Simulation summary

Compound  Space group  System  Functional  Remark  Result
Ir(001)/Sr-ended SrZrO3(010) (orthorhombic perovskite type) stack  -  -  r2SCAN+rVV10 with HSE06 band edges  -  n-type barrier height 2.01 eV
Sc3ZnO  Pm-3m  partner: Mg(0001)  PBEsol  -  PBEsol-calculated adhesion work with the magnesium (0001) surface 1.98 J/m2; wetting ratio Wad/2γ with Mg(0001) (PBEsol) 1.57
cubic ZnS(100) with a hexagonal MnAs(10-10) overlayer  -  -  r2SCAN+rVV10  -  minimum atom–atom distance between film and substrate 2.28 angstrom; interface dipole barrier -1.49 eV
Ta(110)/BaO-ended BaZrO3(001) (cubic perovskite type) stack  -  -  r2SCAN+rVV10  this method failed a lab check: a work of adhesion's change between two substrates  work of separation 1.08 J/m2; adhesion energy Wad (capped at twice the metal's surface energy) 1.08 J/m2; contact angle 128 degrees